Relaxed structures from a DFT study of Ti on Nb's site at the 1/2⟨111⟩ screw dislocation in Nb (Im-3m)

They can include metastable forms and reference structures, such as a clean host or a free molecule. Learned potentials proposed many of the starting structures, and made any amorphous part.

The defect in the perfect supercell (Nb215Ti), relaxed in PBEsol with the first 36 atoms held:
216
Lattice="21.3781 0 -0.9448 12.0252 20.8283 0 0 0 8.5031" pbc="T T T"
Nb 8.017 9.257 0
Nb 12.025 11.571 0
Nb 24.05 13.886 0
Nb 20.042 16.2 0
Nb 10.689 9.257 0.945
Nb 6.681 11.571 0.945
Nb 18.706 13.886 0.945
Nb 22.714 16.2 0.945
Nb 9.353 6.943 1.89
Nb 9.353 11.571 1.89
Nb 21.378 13.886 1.89
Nb 21.378 18.514 1.89
Nb 8.017 9.257 2.834
Nb 12.025 11.571 2.834
Nb 24.05 13.886 2.834
Nb 20.042 16.2 2.834
Nb 10.689 9.257 3.779
Nb 6.681 11.571 3.779
Nb 18.706 13.886 3.779
Nb 22.714 16.2 3.779
Nb 9.353 6.943 4.724
Nb 9.353 11.571 4.724
Nb 21.378 13.886 4.724
Nb 21.378 18.514 4.724
Nb 8.017 9.257 5.669
Nb 12.025 11.571 5.669
Nb 24.05 13.886 5.669
Nb 20.042 16.2 5.669
Nb 10.689 9.257 6.614
Nb 6.681 11.571 6.614
Nb 18.706 13.886 6.614
Nb 22.714 16.2 6.614
Nb 9.353 6.943 7.558
Nb 9.353 11.571 7.558
Nb 21.378 13.886 7.558
Nb 21.378 18.514 7.558
Nb 8.016 0.001 0
Nb 16.035 0.001 -0.001
Nb 4.001 2.315 0.002
Nb 12.025 2.314 -0.001
Ti 20.041 2.314 -0.001
Nb 8.016 4.628 0
Nb 16.034 4.627 -0.001
Nb 12.025 6.942 0
Nb 20.042 6.941 0
Nb 16.034 9.257 0.001
Nb 24.05 9.258 -0.001
Nb 20.042 11.572 0
Nb 8.017 13.886 0.001
Nb 16.033 13.886 0
Nb 12.025 16.2 -0.002
Nb 28.059 16.199 0.001
Nb 16.032 18.515 -0.001
Nb 24.05 18.515 0
Nb 2.671 0.001 0.945
Nb 10.69 0.001 0.944
Nb 6.681 2.315 0.945
Nb 14.704 2.314 0.942
Nb 2.671 4.627 0.945
Nb 10.69 4.628 0.945
Nb 18.703 4.634 0.945
Nb 6.681 6.942 0.945
Nb 14.699 6.942 0.945
Nb 22.71 6.936 0.942
Nb 18.706 9.257 0.946
Nb 14.698 11.571 0.945
Nb 22.714 11.571 0.944
Nb 10.689 13.885 0.945
Nb 26.723 13.886 0.945
Nb 14.697 16.2 0.944
Nb 10.689 18.516 0.944
Nb 18.706 18.515 0.945
Nb 26.723 18.514 0.946
Nb 30.728 20.822 0.945
Nb 5.344 0.001 1.89
Nb 13.363 -0.001 1.889
Nb 21.365 0.025 1.869
Nb 1.341 2.314 1.889
Nb 9.353 2.314 1.889
Nb 17.4 2.314 1.867
Nb 5.344 4.628 1.89
Nb 13.363 4.629 1.889
Nb 21.364 4.603 1.87
Nb 17.369 6.943 1.894
Nb 5.344 9.257 1.889
Nb 13.362 9.256 1.89
Nb 21.377 9.257 1.889
Nb 17.37 11.571 1.89
Nb 25.386 11.572 1.888
Nb 13.361 13.886 1.889
Nb 9.353 16.2 1.89
Nb 17.369 16.2 1.89
Nb 25.387 16.201 1.89
Nb 13.358 18.521 1.887
Nb 29.395 18.513 1.894
Nb 8.017 0 2.835
Nb 16.039 0.004 2.83
Nb 4.008 2.315 2.838
Nb 12.03 2.314 2.832
Nb 20.042 2.314 2.838
Nb 8.017 4.629 2.835
Nb 16.04 4.624 2.83
Nb 24.044 4.626 2.831
Nb 4.008 6.942 2.833
Nb 12.026 6.943 2.836
Nb 20.043 6.936 2.831
Nb 16.034 9.256 2.835
Nb 24.048 9.253 2.831
Nb 20.042 11.571 2.835
Nb 8.017 13.886 2.836
Nb 16.034 13.886 2.835
Nb 12.024 16.2 2.833
Nb 28.059 16.201 2.836
Nb 16.033 18.515 2.833
Nb 24.051 18.514 2.835
Nb 32.069 18.521 2.829
Nb 2.667 0.003 3.776
Nb 10.69 0.001 3.778
Nb 18.709 0.003 3.783
Nb 6.681 2.315 3.78
Nb 14.702 2.314 3.775
Nb 22.71 2.315 3.784
Nb 10.691 4.628 3.779
Nb 18.708 4.625 3.784
Nb 6.68 6.943 3.78
Nb 14.699 6.941 3.782
Nb 22.712 6.939 3.775
Nb 18.706 9.255 3.782
Nb 14.698 11.571 3.78
Nb 22.714 11.57 3.778
Nb 10.689 13.886 3.779
Nb 26.723 13.885 3.78
Nb 14.696 16.204 3.777
Nb 18.705 18.514 3.78
Nb 26.725 18.515 3.782
Nb 5.342 0.002 4.726
Nb 13.364 0.001 4.721
Nb 21.376 0.005 4.717
Nb 9.353 2.314 4.724
Nb 17.374 2.313 4.718
Nb 5.342 4.628 4.726
Nb 13.364 4.627 4.721
Nb 21.375 4.625 4.718
Nb 17.372 6.938 4.727
Nb 5.343 9.256 4.723
Nb 13.362 9.256 4.724
Nb 21.377 9.255 4.721
Nb 17.37 11.57 4.725
Nb 25.386 11.572 4.723
Nb 13.361 13.886 4.722
Nb 9.354 16.201 4.726
Nb 17.369 16.201 4.724
Nb 25.388 16.201 4.725
Nb 13.359 18.518 4.72
Nb 29.398 18.517 4.727
Nb 8.016 0.001 5.669
Nb 16.04 0.002 5.671
Nb 4.004 2.315 5.672
Nb 12.025 2.314 5.668
Nb 20.041 2.314 5.664
Nb 8.016 4.628 5.669
Nb 16.04 4.626 5.671
Nb 24.044 4.625 5.672
Nb 4.006 6.941 5.665
Nb 12.026 6.943 5.668
Nb 20.041 6.936 5.673
Nb 16.036 9.253 5.671
Nb 24.05 9.256 5.667
Nb 20.042 11.571 5.668
Nb 8.017 13.886 5.67
Nb 16.033 13.886 5.668
Nb 12.025 16.202 5.665
Nb 28.061 16.203 5.671
Nb 16.032 18.516 5.666
Nb 24.051 18.514 5.668
Nb 32.066 18.521 5.672
Nb 2.666 0.005 6.617
Nb 10.689 0 6.612
Nb 18.72 0.025 6.632
Nb 6.676 2.315 6.615
Nb 14.698 2.314 6.609
Nb 22.683 2.314 6.635
Nb 10.689 4.629 6.613
Nb 18.719 4.603 6.633
Nb 6.68 6.943 6.613
Nb 14.698 6.941 6.615
Nb 22.714 6.944 6.608
Nb 18.707 9.257 6.615
Nb 14.697 11.571 6.613
Nb 22.714 11.571 6.612
Nb 10.689 13.886 6.613
Nb 26.723 13.885 6.615
Nb 14.697 16.201 6.613
Nb 18.705 18.514 6.612
Nb 26.723 18.515 6.614
Nb 5.343 0 7.559
Nb 13.362 0 7.557
Nb 9.353 2.315 7.558
Nb 17.365 2.313 7.558
Nb 5.343 4.63 7.559
Nb 13.362 4.628 7.557
Nb 21.38 4.634 7.557
Nb 17.374 6.936 7.56
Nb 5.344 9.256 7.558
Nb 13.362 9.257 7.558
Nb 21.378 9.257 7.557
Nb 17.37 11.571 7.559
Nb 25.386 11.57 7.558
Nb 13.361 13.886 7.557
Nb 9.354 16.2 7.559
Nb 17.369 16.201 7.558
Nb 25.387 16.2 7.559
Nb 13.361 18.515 7.553
Nb 29.399 18.521 7.56
Nb 4.008 6.943 8.502
Nb 12.027 20.823 8.502
